First-principles data

compound & space group & case & theory & remark & result \\
\hline
In2S3 & R-3c & Ru substituting for In, 1 in 12 & PBEsol+DMFT & - & largest lasting moment of a d shell in the paramagnet 0.671 μB; largest instantaneous moment of a d shell 1.488 μB \\
Ir3Co4 & Imm2 & - & PBEsol+DMFT & not the ground state & largest lasting moment of a d shell in the paramagnet 0.698 μB; largest instantaneous moment of a d shell 1.599 μB; mass enhancement of the quasiparticles 1.781 \\